First-principles data

When the Ta-Cr-Fe compound Ta₂Cr₃Fe (space group R-3m, No. 166) is calculated with DFT (LDA), the N(E) within ~0.4 eV of E_F is 1.309 states/eV per atom, the spin polarisation of the electronic states near the Fermi level is 4.46 % and the maximum local spin moment is 0.667 μ_B.
When the Ba-Rh-In compound BaRh₂In (space group P6₃/mmc, No. 194) is calculated with DFT-PBEsol, the volume per atom is 25.1 Å3/atom.
We ran PET-OMat-S (machine-learned potential) on the Y-Cu-Ga compound YCu₂Ga₂ (space group P4/nmm, No. 129) and found that its elastic stiffness coefficient c44 is 41.86 GPa, its Hill-averaged Poisson ratio is 0.335, its v_L (polycrystal) is 4.455 km s⁻¹, its transverse wave speed c_T in a polycrystalline solid is 2.220 km s⁻¹ and its Debye temperature Θ_D from the average sound velocity is 287.4 K.
When a neutral Sn vacancy (site 3 of 4) in ZrSn4S2Se8 (space group P3m1) (45-atom cell, from the pure elements) is calculated with rVV10, the defect formation energy is 3.85 eV.